Computed values

We ran r²SCAN on a (112̄0) slab of Co₅Cu (P6̄m2) (thickness t = 3.7 Å) and found that its specific surface energy is 2.42 J m-2.
We ran HISS on a (0001) slab of Pd₃In (P6₃/mmc) (thickness t = 15.9 Å) and found that its calculated band gap is 0.00 eV.
When a two-dimensional structure of ordered W₀.₅Mo₀.₅STe (Pm) (1L) is calculated with rev-vdW-DF2, the formation energy per atom is -0.43 eV/atom.
When a Mo_Hf center in CdI2-type HfSe₂ (1/9 substitution) is calculated with GGA-PBEsol (remark: doubtful: it includes the strain energy of another functional's geometry), the substitutional energy is 3.70 eV.
We ran PBEsol+DMFT on VNi₅P (P4/mmm) and found that its calculated band gap is 0.00 eV.
When a P_N center (site 4 of 6) in ScGa₂Al₃N₆ (P3m1) (1/18 substitution) is calculated with B3LYP, the calculated largest spacing between adjacent energy levels near the Fermi level is 3.897 eV and the calculated HOMO-LUMO gap is 3.897 eV.
We ran r²SCAN+rVV10 on a neutral Sn_Ge center (site 5 of 7) in SnGe₁₁ (Pmm2) (supercell size: 24 atoms) and found that its density of states N(E) averaged over approximately E_F ± 0.4 eV is 0.030 states/eV per atom.
We ran SevenNet-l3i5 (machine-learned potential) on a Mo_Ti center in B2 TiRu (1/16 substitution) and found that its substitutional energy is 1.99 eV.